Simulation summary

LAK on r2SCAN geometries run on amorphous In-Ga-Zn-O (In:Ga:Zn = 1:2:1), Zn atom (bonded to 4 O; to 5 O without the defect; 2.43 Å from the defect) at interstitial H (charge +1; as a hydroxyl; nearest metals Zn at 2.4 Å, In at 2.6 Å, In at 2.6 Å, Ga at 2.9 Å and Ga at 3.0 Å) (remark: such values missed their lab check; a learned potential made the glass) finished: zinc-67 quadrupolar coupling C_Q = 36.9 MHz
r2SCAN run on low-density a-InGaZnO4 model with ρ = 5.53 g·cm⁻³, Zn atom (bonded to 4 O; 2.49 Å from the defect) at an O vacancy holding two H (charge +2; as one H on metal and a hydroxyl; the missing O was bonded to 1 Ga and 2 Zn; nearest metals Ga at 2.1 Å, Zn at 2.2 Å, Zn at 2.5 Å, Zn at 3.3 Å and Ga at 3.9 Å) (remark: such values missed their lab check; a learned potential made the glass) finished: zinc-67 quadrupolar coupling C_Q = -25.7 MHz, η (EFG) = 0.44
r2SCAN run on amorphous In-Zn oxide (In:Zn = 1:3), Zn atom (bonded to 4 O; 3.93 Å from the defect) (the lower in coupling of 2 such) at an O vacancy holding one H (charge +1; as H on metal; the missing O was bonded to 1 In and 3 Zn; nearest metals Zn at 1.9 Å, Zn at 1.9 Å, Zn at 2.5 Å, In at 2.7 Å and In at 3.3 Å) (remark: such values missed their lab check; a learned potential made the glass; the structure isn't a minimum in HSE06) finished: zinc-67 quadrupolar coupling C_Q = -25.5 MHz, η (EFG) = 0.40
LAK on r2SCAN geometries run on amorphous In-Ga-Zn-O (In:Ga:Zn = 2:1:1), Zn atom (bonded to 5 O; 3.29 Å from the defect) at interstitial H (charge -1; as H on metal; nearest metals In at 1.9 Å, In at 1.9 Å, In at 2.9 Å, Zn at 3.3 Å and Ga at 3.4 Å) (remark: such values missed their lab check; a learned potential made the glass; usually not the lowest form at this charge) finished: zinc-67 quadrupolar coupling C_Q = -22.5 MHz
LAK on r2SCAN geometries run on amorphous InZnO_x (In/Zn = 1/2), Zn atom (bonded to 4 O and 1 H; to 4 O without the defect; 1.72 Å from the defect) at an O vacancy holding two H (charge 0; as two H on metals; the missing O was bonded to 2 In and 2 Zn; nearest metals Zn at 1.9 Å, In at 2.1 Å, In at 2.2 Å, Zn at 3.0 Å and Zn at 3.3 Å) (remark: such values missed their lab check; a learned potential made the glass) finished: zinc-67 quadrupolar coupling C_Q = -16.9 MHz
LAK on r2SCAN geometries run on amorphous In-Ga-Zn-O (In:Ga:Zn = 3:1:2), Zn atom (bonded to 4 O at 1.87 to 2.05 Å), defect-free, quenched sample 6 (remark: such values missed their lab check; a learned potential made the glass) finished: zinc-67 quadrupolar coupling C_Q = -25.8 MHz
HSE06 on r2SCAN geometries run on amorphous In-Ga-Zn-O (In:Ga:Zn = 1:3:6), Zn atom (bonded to 3 O; to 4 O without the defect; 1.62 Å from the defect) at an O vacancy (charge 0; the missing O was bonded to 1 Ga and 3 Zn; nearest metals Ga at 1.6 Å, Zn at 1.6 Å, Zn at 1.9 Å, Zn at 2.5 Å and Zn at 3.3 Å) (remark: such values missed their lab check; a learned potential made the glass) finished: zinc-67 quadrupolar coupling C_Q = 15.2 MHz
HSE06 on r2SCAN geometries run on amorphous In-Ga-Zn-O (In:Ga:Zn = 2:2:1), Zn atom (bonded to 4 O; 3.03 Å from the defect) at interstitial H (charge -1; as a hydroxyl; nearest metals In at 2.5 Å, Zn at 2.5 Å, In at 2.9 Å, Zn at 3.0 Å and In at 3.2 Å) (remark: such values missed their lab check; a learned potential made the glass; metals trap two of the electrons, and in HSE06 such forms are almost never as stable as charge +1; includes a lasting rearrangement of the glass) finished: zinc-67 quadrupolar coupling C_Q = 11.0 MHz
HSE06 on r2SCAN geometries run on amorphous GaZnO_x (Ga/Zn = 1/5), Zn atom (bonded to 4 O; 3.05 Å from the defect) at interstitial H (charge +1; as a hydroxyl; nearest metals Zn at 2.4 Å, Zn at 2.5 Å, Zn at 2.5 Å, Zn at 2.6 Å and Zn at 2.6 Å) (remark: such values missed their lab check; a learned potential made the glass) finished: zinc-67 quadrupolar coupling C_Q = -19.2 MHz
LAK on r2SCAN geometries run on amorphous In-Ga-Zn-O (In:Ga:Zn = 2:1:2), Zn atom (bonded to 5 O; 3.84 Å from the defect) at an O vacancy holding one H (charge +1; as H on metal; the missing O was bonded to 1 In, 1 Ga and 1 Zn; nearest metals Ga at 1.8 Å, Zn at 1.9 Å, In at 2.2 Å, In at 3.5 Å and Ga at 3.5 Å) (remark: such values missed their lab check; a learned potential made the glass) finished: zinc-67 quadrupolar coupling C_Q = 6.5 MHz
HSE06 on r2SCAN geometries run on amorphous In-Ga-Zn oxide (In:Ga:Zn = 5:1:6), Zn atom (bonded to 3 O; to 4 O without the defect; 1.53 Å from the defect) at an O vacancy (charge 0; the missing O was bonded to 1 In, 1 Ga and 1 Zn; nearest metals Zn at 1.5 Å, Ga at 1.7 Å, In at 2.7 Å, Zn at 3.2 Å and Zn at 3.4 Å) (remark: such values missed their lab check; a learned potential made the glass; it may ionize in a larger cell) finished: zinc-67 quadrupolar coupling C_Q = 21.3 MHz
r2SCAN run on amorphous In-Ga-Zn oxide (In:Ga:Zn = 2:1:3), Zn atom (bonded to 4 O; 3.37 Å from the defect) at an O vacancy (charge 0; the missing O was bonded to 2 In, 1 Ga and 1 Zn; nearest metals In at 1.9 Å, In at 2.2 Å, Ga at 2.4 Å, Zn at 3.0 Å and Zn at 3.4 Å) (remark: such values missed their lab check; a learned potential made the glass; includes a lasting rearrangement of the glass) finished: zinc-67 quadrupolar coupling C_Q = 21.2 MHz, η (EFG) = 0.64
r2SCAN run on amorphous In-Ga-Zn-O (In:Ga:Zn = 1:1:2), Zn atom (bonded to 4 O at 1.93 to 2.11 Å) (the lower in coupling of 2 such), defect-free, quenched sample 4 (remark: such values missed their lab check; a learned potential made the glass) finished: zinc-67 quadrupolar coupling C_Q = -24.5 MHz, η (EFG) = 0.24
r2SCAN run on amorphous In-Ga-Zn-O (In:Ga:Zn = 1:3:2), Zn atom (bonded to 3 O; to 4 O without the defect; 2.70 Å from the defect) at an O vacancy (charge +2; the missing O was bonded to 2 Ga and 1 Zn; nearest metals Ga at 2.3 Å, Zn at 2.7 Å, Ga at 3.2 Å, Ga at 3.4 Å and Zn at 3.5 Å) (remark: such values missed their lab check; a learned potential made the glass) finished: zinc-67 quadrupolar coupling C_Q = 52.5 MHz, η (EFG) = 0.14
r2SCAN run on amorphous GaZnO_x (Ga/Zn = 1/2), Zn atom (bonded to 4 O at 1.92 to 2.10 Å), defect-free, quenched sample 2 (remark: such values missed their lab check; a learned potential made the glass) finished: zinc-67 quadrupolar coupling C_Q = 17.5 MHz, η (EFG) = 0.43
HSE06 on r2SCAN geometries run on amorphous InZnO_x (In/Zn = 1/5), Zn atom (bonded to 4 O; 3.62 Å from the defect) at an O vacancy holding one H (charge -1; as H on metal; the missing O was bonded to 3 In; nearest metals In at 2.1 Å, In at 2.1 Å, In at 2.3 Å, In at 3.5 Å and Zn at 3.5 Å) (remark: such values missed their lab check; a learned potential made the glass; it may ionize in a larger cell; metals trap two of the electrons, and in HSE06 such forms are almost never as stable as charge +1) finished: zinc-67 quadrupolar coupling C_Q = -16.2 MHz
LAK on r2SCAN geometries run on amorphous InZnO_x (In/Zn = 2/1), Zn atom (neighbours O at 1.91, 1.92 and 2.02 Å; H at 1.74 Å; nearest metal In at 3.12 Å; 1.74 Å from the defect) at an O vacancy holding one H (charge -1; as H on metal; the missing O was bonded to 3 In and 1 Zn; nearest metals Zn at 1.8 Å, In at 1.8 Å, In at 2.2 Å, Zn at 2.9 Å and In at 3.2 Å) (remark: such values missed their lab check; a learned potential made the glass; it may ionize in a larger cell; metals trap two of the electrons, and in HSE06 such forms are almost never as stable as charge +1) finished: zinc-67 quadrupolar coupling C_Q = -20.1 MHz, η (EFG) = 0.67
LAK on r2SCAN geometries run on amorphous InZnO_x (In/Zn = 1/1), Zn atom (bonded to 5 O; 2.58 Å from the defect) at an O vacancy holding two H (charge 0; as two H on metals; the missing O was bonded to 4 In; nearest metals In at 2.1 Å, In at 2.2 Å, In at 2.2 Å, In at 2.3 Å and Zn at 3.5 Å) (remark: such values missed their lab check; a learned potential made the glass) finished: zinc-67 quadrupolar coupling C_Q = -8.9 MHz
HSE06 on r2SCAN geometries run on amorphous In-Ga-Zn-O (In:Ga:Zn = 1:1:4), Zn atom (bonded to 5 O; 3.77 Å from the defect) at interstitial H (charge -1; as a hydroxyl; nearest metals Zn at 2.5 Å, Zn at 2.5 Å, Zn at 2.5 Å, Zn at 2.6 Å and Zn at 3.1 Å) (remark: such values missed their lab check; a learned potential made the glass; metals trap two of the electrons, and in HSE06 such forms are almost never as stable as charge +1) finished: zinc-67 quadrupolar coupling C_Q = 17.5 MHz